With r²SCAN, we obtain for neutral Rh on the Ni site in tetragonal Rh3Ni (I4/mmm) (32-atom supercell) a density of states N(E) averaged over approximately EF ± 0.4 eV of 1.227 states/eV per atom, a spin polarisation of the electronic states near the Fermi level of -11.01 %, a total magnetic moment per cell of 12.49 μ_B and a max. atomic spin moment ms of 0.939 μ_B.
Calculations on Ti at the Ba position in cubic BaMoO3 (substituted fraction x = 1/8) with OFR2 (remark: doubtful: the cell's symmetry or starting geometry may have kept it from a lower structure) yield a density of states N(E) averaged over approximately EF ± 0.4 eV of 0.489 states/eV per atom, a total magnetic moment per cell of 0.000 μ_B and a max. atomic spin moment ms of 0.000 μ_B.
With OFR2, we obtain for SnGeSb3O10 (C2) (remark: doubtful: the average over energy may be far from the value at the Fermi level itself, and can even change the other way) a density of states N(E) averaged over approximately EF ± 0.4 eV of 0.175 states/eV per atom.
Calculations on a neutral Ga interstitial in Au3GaAl2 (P21/m) (24-atom cell) with SCAN+rVV10 yield a density of states N(E) averaged over approximately EF ± 0.4 eV of 0.214 states/eV per atom.
With HSE, we obtain for orthorhombic Ti3V2Al (Cmmm) (remark: doubtful: it relaxed to a cell whose proportions differ from the given one's by over 8%) a density of states N(E) averaged over approximately EF ± 0.4 eV of 0.890 states/eV per atom, a Γ-point frequency of the computational cell's topmost phonon branch of 332.1 cm⁻¹ and a formation energy referenced to the Cmmm phases of V5Al and Ti5Al of 73.17 meV per atom.
Calculations on monoclinic PdCuAgAu5 (C2/c) with GGA-PBEsol (remark: doubtful: it relaxed to a cell whose proportions differ from the given one's by over 8%) yield a density of states N(E) averaged over approximately EF ± 0.4 eV of 0.342 states/eV per atom and a formation energy referenced to the I4/mmm phases of PdCuAu6 and PdCuAg6 of -12.38 meV per atom.
With PBEsol+D3, we obtain for orthorhombic BaInP (Pnma) a density of states N(E) averaged over approximately EF ± 0.4 eV of 0.233 states/eV per atom.
Calculations on a neutral Pd vacancy (next to 4 Pd and 8 Pt) in IrPt4Pd3 (C2/m) (32-atom cell) with r²SCAN+D3(BJ)+SOC yield a density of states N(E) averaged over approximately EF ± 0.4 eV of 1.283 states/eV per atom.
Calculations on Si at the C position (site 8 of 8) in rhombohedral Ta5Ti3C8 (R3m) (with 4.17% silicon) with r²SCAN yield a density of states N(E) averaged over approximately EF ± 0.4 eV of 0.286 states/eV per atom.
With r²SCAN, we obtain for Ba2RuRhGe2 (P-4m2) a density of states N(E) averaged over approximately EF ± 0.4 eV of 0.529 states/eV per atom.
Calculations on neutral La on the Ga site (5-fold site) in tetragonal LaRhGa3 (I4mm) (25-atom supercell) with HSE yield a density of states N(E) averaged over approximately EF ± 0.4 eV of 0.440 states/eV per atom.
Calculations on a neutral Zn-on-Mg antisite (next to 8 Ba and 6 Mg) in Ba4Mg3Zn (P4/mmm) (32-atom cell) with HSE yield a density of states N(E) averaged over approximately EF ± 0.4 eV of 0.791 states/eV per atom.
Calculations on HfIrRhNi (Pmmm) with GGA-PBEsol yield a density of states N(E) averaged over approximately EF ± 0.4 eV of 0.857 states/eV per atom.
With r²SCAN, we obtain for a neutral Ge vacancy (site 2 of 3) in monoclinic Ti4Nb4Si5Ge3 (Pm) (32-atom supercell) a density of states N(E) averaged over approximately EF ± 0.4 eV of 0.600 states/eV per atom.
With LDA, we obtain for trigonal Pd2AuSnSb (P3m1) a density of states N(E) averaged over approximately EF ± 0.4 eV of 0.412 states/eV per atom.
Calculations on Sc substituting for Ti (site 4 of 5) in Nb3Ti5C8 (R3m) (20% Sc) with HSE yield a density of states N(E) averaged over approximately EF ± 0.4 eV of 0.191 states/eV per atom.